Simulation summary

## HfSn₂S₅Se (space group No. 8), isolated sheet, 2 layers
LDA results
remark: doubtful
ionization energy: 6.5 eV

## ordered Mg₀.₂₅Cd₀.₂₅Zn₀.₅S (112̄0) (space group No. 156), 9.8 Å film
HSE results
theoretical minimum vertical band gap: 3.574 eV

## ordered W₀.₅Mo₀.₅Si₂ (space group No. 70), Pb(Mo), 1 in 4
GGA-PBEsol results
a-axis length: 6.550 angstrom
length of lattice vector b: 6.530 angstrom
lattice constant c: 15.83 angstrom
mean distance between the dopant and its 10 nearest neighbours: 2.812 angstrom
volumetric strain based on volume per atom: 5.782 %

## indium nitride (101̄0), 12.4 Å film
HSE results
ionization energy: 5.6 eV

## MgZnSSe (space group P3m1)
GGA-PBE results
a-axis length: 4.038 angstrom
lattice constant c: 26.48 angstrom

## ordered LiTa₀.₅Nb₀.₅O₃ (space group No. 148), V(Nb)⁰, 40-atom cell
GGA-PBEsol results
mean outward relaxation of the nearest neighbours around the defect: 0.059 angstrom
maximum host-atom displacement: 0.187 angstrom

## BiTeI (space group P3m1), sheet, 3 layers
r2SCAN+D3(BJ) results
remark: doubtful
ionization energy: 6.2 eV

## ordered W₀.₂₅Mo₀.₇₅Se₀.₂₅Te₁.₇₅ (space group No. 6)
PBE+D3(BJ) results
average layer-to-layer distance: 13.23 angstrom

## yttrium tantalate (010) (space group No. 14), 4.9 Å film
HSE06@PBE results
ionization energy: 8.8 eV

## hcp Al (space group P63/mmc), (0001) surface, 11.7 Å film
MEAM (force field) results
specific surface energy: 0.5 J m⁻²
measured: Al (Fm-3m): mean surface energy = 0.98 J/m² (crystal-vapor)

## ordered Sn₀.₅Ge₀.₅STe₀.₂₅Se₀.₇₅, isolated sheet
revPBE+D3 results
remark: doubtful
E_vac − EF: 5.4 eV

## TaV (space group No. 65)
GGA-PBE results
density of states N(E) averaged over approximately EF ± 0.2 eV: 1.722 states/eV per atom
mean Fermi speed: 3.905 10⁵ m/s

## anatase hafnia (110), 7.1 Å film
GGA-PBE results
ionization energy: 5.9 eV

## lithium nitride hydride (space group No. 88), C(N), 1 in 10
r2SCAN+D4 results
net magnetic moment of the simulation cell (spin only): 1 μ_B
maximum local spin moment: 0.483 μ_B

## cadmium telluride, Cd(Te)⁰, 32-atom cell
HSE results
remark: doubtful
net magnetic moment of the simulation cell (spin only): 2 μ_B

## ordered Hf₀.₂₅Zr₀.₅Ti₀.₂₅O₂ (space group No. 21)
GGA-PBE results
theoretical energy band gap: 2.9 eV

## Mg2CdZn3O6 (space group R3)
RPBE results
volume per atom: 13 Å³/atom

## yttrium orthoaluminate (space group No. 167), Cd(Al), 12.5% Cd
GGA-PBE results
net magnetic moment of the simulation cell (spin only): 1 μ_B
maximum local spin moment: 0.109 μ_B

## Zr₃Ta₂C₅ (space group No. 12)
r2SCAN+SOC results
density of states N(E) averaged over approximately EF ± 0.4 eV: 0.257 states/eV per atom

## PdNiGe₂ (100) (space group No. 31), 3.5 Å film
GGA-PBEsol results
specific surface energy: 1.3 J m⁻²

## CaCd₂P₂ (112̄0) (space group No. 164), 8.5 Å film
r²SCAN results
specific surface energy: 0.8 J m⁻²

## BaPS₃ (space group No. 14), Ge(P), 25% Ge
r²SCAN results
maximum local spin moment: 0.100 μ_B

## Mn3FeCo4P4 (space group Pm)
GGA-PBEsol results
magnetization M: 0.9 μB per atom

## ordered In₀.₅Ga₁.₅O₃ (space group No. 8), V(O)⁰ (site 4 of 6), 30-atom cell, from the pure elements
MACE-MPA-0 (machine-learned potential) results
E_form: 4.8 eV